First-principles data

Task: estimate the HSEsol result for BaMg3Cd12Te16 (space group I-43m).
Answer: magnetic moment per atom 0.0 μ_B/atom